First-principles data

With WC, we obtain for LiIBr₂ (space group P6₃/mmc) a volume per atom of 31 Å³/atom.
Calculations on TaNb2Cr2Mo (space group Cmmm) with GGA-PBEsol yield a volume per atom of 15 Å³/atom.
With HSE, we obtain for the In-Al-Bi compound In₂AlBi₃ (space group Cm) a volume per atom of 28 Å³/atom.
With r²SCAN+rVV10+SOC, we obtain for the potassium strontium iodide KSrI₃ (space group Cmcm) a volume per atom of 43 Å³/atom.